DFT results

At the r2SCAN level, Hf at the Ti position (Hf_Ti) (site 2 of 2) in titanium tungsten molybdenum carbide Ti2WMoC3 (P1, triclinic) (1-in-8 replacement) shows an a-axis length of 3.061 Å, a unit-cell parameter b of 5.300 Å, a lattice parameter c of 5.283 Å, a mean distance between the dopant and its 5 nearest neighbours of 2.222 Å and an atomic volume change ΔΩ/Ω_0 of 1.708 %. At the r2SCAN level, Sn at the Ga position (Sn_Ga) (site 1 of 2) in silver gold gallium selenide AgAuGa2Se4 (I-4, tetragonal) (1-in-10 replacement) shows a substitution energy E_sub of 1.50 eV. According to PBEsol, the (001) facet of Pt-Cu-Zn compound PtCu5Zn6 (Immm, orthorhombic) (t_film = 5.7 Å) has an E_vac − E_F of 4.51 eV. According to LDA+U, a neutral missing Cr atom (v_Cr) in CrGe2F6 (P-1, triclinic) (36 atoms/cell) has a cell spin magnetic moment of 10 Bohr magnetons and a maximum spin magnetic moment on a single atom of 3.807 Bohr magnetons.